When the gas-phase reaction Ir(MeCp)(cod) → IrH(cod) + cyclo[C(CH2)CHCHCHCH] (cod: 1,5-cyclooctadiene) is calculated with RPBE//PBE0-D3(BJ) (remark: the same calculation in ωB97M-V missed its lab check on main-group barriers), the ΔH‡(298 K), single step is 287.3 kJ mol⁻¹. When a Ga atom (bonded to 4 O at 1.82 to 1.87 Å) (the lower in coupling of 2 such) in reduced-density amorphous InGaZnO₄ (ρ = 5.53 g cm⁻³) (pristine, quenched model 2) is calculated with r2SCAN with semicore states (remark: such values missed their lab check; a learned potential made the glass; the sign means little, as η is near 1), the C_Q(⁷¹Ga) is -20.2 MHz. We ran r2SCAN+rVV10 on B3-type AlN with Cr at 8.33% cation-site occupancy (zero external stress, random alloy modelled by one Al₄₄Cr₄N₄₈ SQS) (remark: not checked against measurements) and found that its a lattice parameter is 4.378 Å. When gaseous RhHCl2⁺ (quartet, rearranged, cation of: dichlorohydridorhodium) is calculated with PBE0-D3(BJ)//ωB97X-D3(BJ), the E_elec(S = 1/2) − E_elec(S = 3/2) is 0.31 eV. When RhZn (space group Pm-3m) (r2SCAN structure) is calculated with hybrid DFT (HSE06), the mean Fermi velocity vF is 9.63 ×10⁵ m/s. When gaseous AlBr3(NHMe2) is calculated with PBE0-D3(BJ), the Al-Br bond distance, center to ligand is 2.277 Å, the Al-N bond distance, center to ligand is 1.998 Å, the intrinsic atomic orbital charge on the central Al is 0.79 e and the net Bader charge on the Al center is 2.37 e. We ran ωB97X-D3(BJ) on the gas-phase reaction NH3 + Si(OCH3)(OSiH3)3 → Si(OH)(OSiH3)3 + CH3NH2 (second reactant: a molecular model of a methoxy group; surface modeled: silica) and found that its length of the new hydrogen–oxygen bond in the first reaction product is 0.96 Å, its Mayer bond order of the new H-O bond in the first product is 0.93, its d(C–N) of the new bond in the second product is 1.46 Å, its Mayer bond index for the C-N bond formed in the second product is 1.05 and its Hirshfeld (stockholder) charge on the second product's C atom is -0.08 e. When a pair of neutral Nb and Ta atoms in vacuum (lowest state found, impact parameter b = 0, vs. Ecm) is calculated with scalar-relativistic MP2 (remark: not checked against measurements; lacks spin-orbit coupling, which matters here; far from CCSD(T), as second order isn't enough), the r_min(E = 1 eV) is 1.600 Å, the r_min(E = 3 eV) is 1.567 Å, the r_min(E = 10 eV) is 1.484 Å and the r_min(E = 30 eV) is 1.347 Å. When the (F(O)–Li(Zn)) defect complex in wurtzite zinc oxide (charge 0, atom: F with 3 Zn at 2.11 to 2.14 Å and 1 Li at 2.12 Å, part of the defect) is calculated with DFT (r2SCAN), the ground-state Bader charge of F is -0.81 e. When the initial uptake of SiH2I2 with no inhibitor on bare TiN(100) versus amorphous Si3N4 with 4.3 NH2 and 4.3 NH per nm² (precursor at 10 Pa) is calculated with transition-state theory on rev-vdW-DF2//r2SCAN+rVV10 (no better than guessing on published processes) (remark: this method missed its lab check on sticking probabilities; first steps on ideal surfaces, not a film's selectivity; one patch of a glass that a learned potential made; the slab has a lower form; this approach missed its lab check on selectivity; uptake on TiN(100) may be too high), the lg of the uptake rate on TiN(100) relative to that on Si₃N₄, at 250 °C is 2.2. When one Fe atom on free-standing monolayer h-BN with a six-atom hole (one ring) (where it lands) is calculated with r2SCAN+rVV10, the Bader charge on the Fe atom is 0.92 e, the Hirshfeld spin population of Fe, N↑ − N↓ is 3.15 μB, the total magnetization is 2 μB and the minimum Fe–N distance is 1.90 Å. We ran r2SCAN + Kubo-Greenwood on PBEsol geometries on amorphous Ta₅₄Si₃₆C₁₀ (a-Ta₅₄Si₃₆C₁₀) (melt-quenched, static structure) (remark: this method missed its lab check on glasses; a learned potential made the glass) and found that its electrical resistivity in the T → 0 limit is 181 μΩ-cm. When an O atom (bonded to 3 Ga; 2.71 Å from the defect) at an O vacancy holding one H (charge -1; as H on metal; the missing O was bonded to 3 Ga; nearest metals Ga at 1.7 Å, Ga at 1.8 Å, Ga at 2.5 Å, Ga at 3.0 Å and Ga at 3.7 Å) in a-Ga₂O₃ is calculated with DFT (r2SCAN) (remark: such values missed their lab check; a learned potential made the glass; metals trap two of the electrons, and in HSE06 such forms are almost never as stable as charge +1), the oxygen-17 quadrupolar coupling C_Q is 5.58 MHz and the EFG asymmetry parameter η is 0.53. We ran scalar-relativistic r2SCAN on a pair of neutral He and Au atoms in vacuum (most stable electronic state found, E = 0 for the dissociated atoms) (remark: not checked against measurements) and found that its E_int at R = 0.8 Å is 51.80 eV, its E_int at R = 0.9 Å is 31.65 eV, its E_int at R = 1 Å is 19.49 eV, its E_int at R = 1.1 Å is 12.06 eV, its E_int at R = 1.2 Å is 7.529 eV and its E_int at R = 1.3 Å is 4.772 eV. We ran DFT-PBEsol on the band of the O-H stretch of weakly hydrogen-bonded OH bonded to Si (the higher in wavenumber of 2 such; one mode per cell) at the reacting site before the step Hf-O-H* + ZrCl4 → Hf-O-ZrCl3* + HCl (earlier: HfCl4 binds at O-H and loses Cl as HCl, then H2O replaces the grafted group's Cl with OH, releasing HCl (three times)) on Q³ α-cristobalite SiO₂(101) surface (4.9 SiOH nm⁻²) (supercell cross-section 1.6 nm²) (remark: not checked against measurements; rough, from few k-points) and found that its infrared band strength per cell, summed over the two in-plane axes is 330 km/mol. We ran r2SCAN+rVV10 on the band of the Al-O stretch of O bonded to Al and Mo (mixed with the Mo-O stretch of O bonded to Al and Mo; motion of the slab's own bonds; one mode per cell) at the reacting site after the step MoO2Cl2 → MoO2Cl* + Cl* on bare AlN(10-10) (0.9 nm² cell) (remark: the product may have lower forms) and found that its mean length of the bonds involved in the stretch is 1.758 Å, its interatomic force constant along the bond axis, from the Cartesian Hessian is 14.5 eV/Å² and its assigned motion's contribution to the vibrational band is 34 %. When the initial uptake of RuO4 after the inhibitor ethanol (100 Pa; a layer with a one-molecule gap in each cell wherever it stays) on bare TiN(100) versus amorphous SiO2 with 4.1 OH per nm² (precursor at 10 Pa) is calculated with transition-state theory on optB88-vdW//r2SCAN+rVV10 (no better than guessing on published processes) (remark: r2SCAN+rVV10 missed its lab check on sticking probabilities; first steps on ideal surfaces, not a film's selectivity; one patch of a glass that a learned potential made; the limits are for a further step that takes 1 s or no time; the slab has a lower form; this approach missed its lab check on selectivity; uptake on TiN(100) is rough), the lower limit of log10(uptake rate on TiN(100) / uptake rate on SiO₂) at 150 °C is 10.1, the lower limit of log10(uptake rate on TiN(100) / uptake rate on SiO₂) at 250 °C is 9.0, the lower limit of log10(uptake rate on TiN(100) / uptake rate on SiO₂) at 350 °C is 8.2, the upper limit of log10 of the uptake rate on TiN(100) over that on SiO₂ at 150 °C is 22.2, the upper limit of log10 of the uptake rate on TiN(100) over that on SiO₂ at 250 °C is 21.1 and the upper limit of log10 of the uptake rate on TiN(100) over that on SiO₂ at 350 °C is 20.3. We ran RPBE ΔSCF on r2SCAN+rVV10 geometries on an N atom (bonded to 2 C and Si, and to Ru of the surface) of intact adsorbed SiH3(NMe2) on (2×2)-O/Ru(0001) (0.25 ML, hcp hollow) (at a coverage of 0.99/nm²) (remark: not checked against measurements; at best metastable, as a reacted form is lower) and found that its core-level N 1s binding-energy shift (relative to N bonded to 2 C and Si in gaseous SiH3(NMe2), after adding the adsorbate-free surface's work function) is -0.17 eV. When the (V(Ga)–V(N)) defect complex in hexagonal gallium nitride (overall spin moment 1 μB when the defect charge is +3, 2 μB when it is +2) is calculated with HISS (remark: the spin is unsure; may be a broken-symmetry spin state; the carrier changes its orbital on the way; such barriers missed their lab check, and real ones can be far lower), the classical barrier to hole trapping by the defect in charge state +2, from configuration-coordinate curves is 0.00 eV and the ΔEb for h⁺ capture (Marcus), initial charge state +2 is 0.00 eV. We ran transition-state theory on rev-vdW-DF2//r2SCAN+rVV10 on tetrakis(dimethylamido)zirconium adsorbed on a full inhibitor layer of butanethiol (bound by BuSH → C4H9* + S* + ½ H2; 2.7 per nm²), less one molecule per cell, on clean W(110) surface (supercell area 1.48 nm², p_gas = 10 Pa) (remark: not checked against measurements; its electronic state is in doubt; with estimated vibrations) and found that its log10 of the equilibrium site occupancy (fraction of sites) by the intact molecule at 250 °C, neglecting reactions is -6.8. We ran DFT (LDA) on an antiparallel bilayer of CdI2-type CaCl2 on InSe in AbbA BaC stacking (sites lettered from the bottom, anions in capitals, strained to a common lattice) (remark: not checked against measurements) and found that its VBM relative to the vacuum level above is -6.101 eV and its energy of the conduction band bottom with the top-side vacuum level set to zero is -4.430 eV. When CH₃CH(CH₃)O* on Al-terminated γ-TiAl(110) (cell cross-section 1.37 nm^2) is calculated with optB88-vdW//rev-vdW-DF2 (remark: not checked against measurements; the surface itself rearranges; may be far too high, as forms that rebuild the surface were set aside), the adlayer formation energy per adsorbate at 7.3 nm⁻², from CH₄(g), H₂O(g) and H₂(g) is 1.47 eV. When one Cl2 molecule in BPSG with an atomic ratio B:P:Si = 3:2:14 (modeled as Si₂₈B₆P₄O₇₅) is calculated with transition-state theory on PBE0-D3(BJ) on r2SCAN+rVV10 geometries (remark: not checked against measurements; the glass is a bond-switching model; uncertain by an order of magnitude or more; a real film may be far more permeable; in some cells a lower path may be missing), the log10 of the permeation coefficient in mol/(m·s·Pa) (low-pressure limit, 200 °C, median of 5 cells) is -32.9, the log10 of the permeation coefficient in mol/(m·s·Pa) (low-pressure limit, 400 °C, median of 5 cells) is -27.9 and the log10 of the permeation coefficient in mol/(m·s·Pa) (low-pressure limit, 900 °C, median of 5 cells) is -22.7. When the reaction [C4H9O3P]H* + Ru(EtCp)2 → [C4H9O3P]Ru(EtCp)* + EtCpH (Ru(EtCp)2 = bis(ethylcyclopentadienyl)ruthenium) at a full inhibitor layer of butylphosphonic acid (bound by BuPO3H2 + OH* → PC4H10O3* + H2O; 5.4 per nm²), less one molecule per cell, on a-Al₂O₃ (7.2 OH/nm²) (supercell area 1.11 nm², p_gas = 10 Pa) is calculated with transition-state theory on optB88-vdW//r2SCAN+rVV10 (remark: not checked against measurements; one patch of a glass that a learned potential made; the reference layer relaxed to a lower form; the slab has a lower form; with estimated vibrations), the Arrhenius parameter Ea for the rate constant from the adsorbed state at 250 °C is 2.16 eV, the base-10 logarithm of the unimolecular rate constant from the adsorbed state in s⁻¹ at 250 °C is -9.0, the decadic logarithm of the reverse reaction rate constant, k in s⁻¹, at 250 °C is 5.6, the EA (Arrhenius) for volatile product desorption at 250 °C is 0.78 eV, the lg(k_des/s⁻¹) for gaseous product desorption, T = 250 °C is 9.4 and the log10 of the fraction of impinging molecules that react at 250 °C is -17.4. We ran DFT (r2SCAN) on rhodium (Rh) (space group Fm3̄m) ([100] compression with full transverse and shear relaxation) and found that its transverse strain ε⊥ orthogonal to [010] and the load under an applied compressive strain of 0.8% is 0.2 %, its transverse strain ε⊥ orthogonal to [010] and the load under an applied compressive strain of 2% is 0.6 %, its transverse strain ε⊥ orthogonal to [010] and the load under an applied compressive strain of 4% is 1.4 %, its transverse strain ε⊥ orthogonal to [010] and the load under an applied compressive strain of 6% is 2.2 %, its transverse strain ε⊥ orthogonal to [010] and the load under an applied compressive strain of 8% is 3.1 % and its transverse strain ε⊥ orthogonal to [010] and the load under an applied compressive strain of 10% is 4.1 %. When Hf(NMe2)4 adsorbed on β-Si3N4(0001) with 6.0 F and 6.0 NH per nm² (molecularly adsorbed at 0.67 per nm²) is calculated with ωB97M-V//r2SCAN+rVV10 (remark: not checked against measurements), the adsorption energy, defined as E(adsorbate/surface) − E(surface) − E(free adsorbate) is -0.75 eV. We ran ωB97M-V//ωB97X-D3(BJ) on the gas-phase ion-pair formation e⁻ + Ir(CO)(NO) → Ir(NO)⁻ + CO⁺ + e⁻ (remark: not checked against measurements) and found that its minimum energy thermochemically required for the reaction at 0 K is 15.18 eV. When GaN:Mg,Nb (4.17 and 2.08 cat%, respectively), layered hexagonal structure with the layers fixed flat (zero external stress, random alloy modelled by one Ga₄₅Mg₂NbN₄₈ SQS) is calculated with r2SCAN+rVV10, the Bader charge of Ga (average) is 1.70 e, the Bader charge of Mg (average) is 1.71 e, the Bader charge of Nb (average) is 2.40 e and the Bader charge of N (average) is -1.72 e. We ran rev-vdW-DF2 on Ti(NH2)I2 adsorbed on N/Ti-terminated TiN(100) and found that its d_min(Ti–N), adsorbate Ti to surface N is 1.95 Å, its shortest Ti(adsorbate)–Ti(surface) bond length is 2.88 Å, its d_min(I–Ti), adsorbate I to surface Ti is 3.07 Å, its d_min(N–Ti), adsorbate N to surface Ti is 2.17 Å, its intra-adsorbate Ti–I bond length is 2.68 Å and its intra-adsorbate Ti–N bond length is 2.01 Å. When an In atom (bonded to 5 O; 3.56 Å from the defect) at an O vacancy holding two H (charge 0; as two H on metals; the missing O was bonded to 2 In, 1 Ga and 1 Zn; nearest metals Ga at 2.2 Å, Zn at 2.2 Å, In at 2.2 Å, In at 2.3 Å and In at 3.6 Å) in amorphous mixed oxide of indium, gallium and zinc in the atomic proportions 10:1:1 is calculated with LAK on r2SCAN geometries (remark: such values missed their lab check, which had only other elements; a learned potential made the glass), the ¹¹⁵In quadrupolar coupling constant C_Q is -121 MHz. When a bilayer of H-WSTe (S-W-Te from the bottom) on MoSe2 sliding from AbA BcB to AbA CaC stacking (stacking order: bottom → top, anions: uppercase, in-plane lattices: strained to match) is calculated with rev-vdW-DF2 (remark: not checked against measurements; sensitive to the choice of valence shells), the interlayer binding energy (in AbA BcB stacking) is 23.09 meV/Å², the sliding barrier (out of AbA BcB stacking) is 21.83 meV per unit cell, the sliding barrier per area (out of AbA BcB stacking) is 2.287 meV/Å², the sliding barrier Eb from the AbA CaC state is 14.53 meV per unit cell and the peak interlayer shear stress (out of AbA BcB stacking) is 577 MPa. We ran scalar-relativistic r2SCAN on a pair of neutral Ca and Ag atoms in vacuum (most stable electronic state found, E = 0 for the dissociated atoms) (remark: not checked against measurements) and found that its E_int at R = 0.6 Å is 955.9 eV, its E_int at R = 0.7 Å is 550.7 eV, its E_int at R = 0.8 Å is 323.2 eV, its E_int at R = 0.9 Å is 197.7 eV, its E_int at R = 1 Å is 125.5 eV and its E_int at R = 1.1 Å is 81.45 eV.